Computed values

## tetragonal SrAtF (P4/nmm)
DFT-HSE06 results
calculated band gap E$_g$: 4.21 eV